crystal	system	theory	remark	result
CoCl₂(101̄4) carrying one additional CoCl₂ formula unit	added Co atom (originally bonded to 4 Cl) carrying 2 NMe2 (the surface has 2 Cl fewer), 1.49 nm² surface cell	r2SCAN+rVV10	-	Bader partial charge on the cobalt atom 1.04 e; Q_Bader(ligands, total) -0.88 e; Δz(Co), outward positive 0.12 Å; shortest bond distance from the Co atom to the surface 2.33 Å; Nb(Co–surface), remaining 2
CoF₂ surface with (110) orientation	top Co atom (originally bonded to 5 F) carrying 1 hfac (the surface has 1 F fewer), 1.25 nm² surface cell	r2SCAN+rVV10	-	Bader partial charge on the cobalt atom 1.54 e; Q_Bader(ligands, total) -0.79 e; Δz(Co), outward positive 0.08 Å; shortest bond distance from the Co atom to the surface 1.99 Å; Nb(Co–surface), remaining 5
hexagonal La₂O₃	cobalt incorporated on the lanthanum sublattice (Co_La)	r²SCAN	this charge state isn't settled	net atomic charge of Co from Bader analysis, defect charge state -4 -0.07 e